crystal; symmetry; case; functional; remark; result; observed
C; Fd-3m; (111) surface, 8.2 Å film, hydrogen-capped; LDA (VWN); -; calculated Eg (direct) 2.942 eV; bulk C (diamond, Fd-3m): smallest direct gap 7.3 eV (Γ25'v to Γ15c)
tetragonal Pb₂CO₃Br₂; P4/mbm; Se_{Br} (13-fold site), substitution level 1/8; GGA-PBEsol; -; "lattice parameter along the a axis 8.282 angstrom; lattice constant c 8.985 angstrom; doped-site bond distance d_avg, averaged over the 13 nearest neighbours 3.473 angstrom; relative change in mean atomic volume -0.660 %"; -
tetragonal GeSi₅; I4̄m2; neutral V_{Si} (site 3 of 3), Ge-rich environment, 30 atoms per supercell; MS2; doubtful: it includes the strain energy of another functional's geometry; defect formation enthalpy ΔHf 4.02 eV; -
monoclinic hafnium tantalum niobium carbide (Hf₂TaNbC₄); P2/m; neutral V_{Ta}, relative to the pure elements, supercell of 32 atoms; SevenNet-0 (machine-learned potential); -; defect formation enthalpy ΔHf 5.05 eV; -
rhombohedral Pt₂Ti₂GeSi; R3m; neutral Ge_{Ti} (site 1 of 2), relative to the pure elements, supercell of 24 atoms; TPSS; doubtful: it includes the strain energy of another functional's geometry; defect formation enthalpy ΔHf 2.15 eV; -
trigonal Cu-Al compound Cu₂Al₃; P3̄m1; (0001) surface plane, 5.0 Å thick; DFT-LDA; doubtful: it includes the strain energy of another functional's geometry; E_surf 1.36 J/m2; -
TaNbO5; Pm; -; B3LYP; -; "calculated widest gap in the density of states around EF 3.404 eV; calculated E_LUMO − E_HOMO 3.404 eV"; -
orthorhombic SnSiO₄; Cmmm; (010) surface plane, 12.8 Å thick; SCAN; -; calculated Eg (direct) 2.214 eV; -
rhombohedral lithium tantalum niobium oxide (Li₂TaNbO₆); R3; Ni_{Li} (site 1 of 2), substitution level 1/8; BLYP; -; "total magnetic moment per cell 1.001 μ_B; maximum site-projected spin moment 1.171 μ_B"; -
tetragonal copper chromium selenide (CuCr₂Se₄); I4₁/amd; Ti_{Cr}, substitution level 1/8; DFT-LDA; -; "electronic density of states near the Fermi level (within about 0.4 eV) 0.376 states/eV per atom; near-EF spin polarization 47.67 %; total magnetic moment per cell 18.1 μ_B; maximum site-projected spin moment 2.524 μ_B"; -
tetragonal tungsten chromium nitride (WCrN₂); I4mm; (110) surface plane, 3.9 Å thick; GGA-PBE; doubtful; electron work function 3.81 eV; -
cubic Mn-Rh compound MnRh; Pm3̄m; -; GGA-PBEsol; -; magnetic moment per atom 2.01 μB/atom; -
HfSnO4; Cmmm; -; HSE06 hybrid DFT; -; "calculated widest gap in the density of states around EF 4.033 eV; calculated E_LUMO − E_HOMO 4.033 eV"; -
trigonal GeBi₃SbSe₇; P3m1; neutral Sbᵢ, relative to the pure elements, supercell of 36 atoms; DFT-LDA; doubtful: it includes the strain energy of another functional's geometry; defect formation enthalpy ΔHf 2.09 eV; -
rhombohedral AlBiO₃; R3c; -; SevenNet-0 (machine-learned potential); -; mean atomic volume 11.3 Å³/atom; -
monoclinic Ru₂GeSi; P2₁; -; PET-OMAD-S (machine-learned potential); -; E_f -0.51 eV/atom; -